DFT results

PBE run on AlGa3P4 (P-43m) finished: energy relative to the composition-weighted average of AlP and GaP in their F-43m forms = 2.328 meV per atom
PBE+D3(BJ) run on Al3GaP4 (P-43m) finished: energy relative to the composition-weighted average of AlP and GaP in their F-43m forms = 2.794 meV per atom